Computed values

Within optB88-vdW//rev-vdW-DF2, SiH3Cl* → SiH3* + Cl* on the Si-terminated C54-TiSi2(111) surface (remark: the same calculation in rev-vdW-DF2 missed its lab check) is found to have a TS energy vs. gas-phase reactant of 0.02 eV. Within optB88-vdW//rev-vdW-DF2, CH3CHCH2(a) → CH2CHCH2(a) + H(a) on the Ir(211) surface with a preadsorbed oxygen density of 3.7 atoms/nm² (A = 1.09 nm²) (remark: the same calculation in rev-vdW-DF2 missed its lab check on clean surfaces' barriers; the barrier may be too high, as the path starts above the reactants' lowest state; any barrier to entering the layer is left out) is found to have a TS energy vs. gas-phase reactant of -0.71 eV.